PBE run on Zn2HfSnN4 in Pc, -0.75% [010] uniaxial strain (remark: doubtful) finished: direction-averaged hole mass m_h (harmonic mean) = 0.496 m_0
r2SCAN run on YScInN3 in C2/m, 71% unlike-species pairs, C2/m ordering finished: volume = 13.0 Å3/atom
PBEsol run on TiTaW2 in P-3m1, +1% uniaxial strain along [11-20] finished: mean transverse strain ε_trans = -0.345 %
PBEsol run on TaMn3Zn4 in Cmmm, +0.75% (100) biaxial strain finished: distance from tantalum to the furthest atom in its first coordination sphere = 2.777 Å, lattice strain Δd/d_0 of the (100) planes = -1.264 %
HSE06@PBE run on Ta2Nb4Se15 in Cm finished: theoretical electronic band gap = 0.72 eV
AM05 run on Hf3TiSi4 in Cmmm finished: electronic DOS in a window of about ±0.2 eV centered on the Fermi energy = 0.273 states/eV per atom
LDA run on W3VS7Se in P3m1 finished: magnetic moment per atom = 0.03 μ_B/atom
PBEsol run on Pt in Fm-3m, +1.6% (001) biaxial strain finished: ρ = 21.35 g/cc, average nearest-neighbor distance = 2.762 Å, distance from platinum to the closest atom in its first coordination shell = 2.762 Å, distance from platinum to the furthest atom in its first coordination sphere = 2.815 Å, lattice strain Δd/d_0 of the (001) planes = -2.260 %; vs measured: unstrained Pt (native platinum, Fm-3m): density 21.5 g/cm³